MoZrS4 in #187, -0.8% uniaxial strain along [0001] by PBE+D3(BJ) → mean lateral strain ε_lat 0.037 %
Gd2CuO4 in I4/mmm, -1.5% uniaxial strain along [001] by GGA-PBE → mean lateral strain ε_lat 0.204 %